GGA-PBEsol run on Mg3FeO4 (Pm-3m, cubic) finished: volume = 9.4 Å3/atom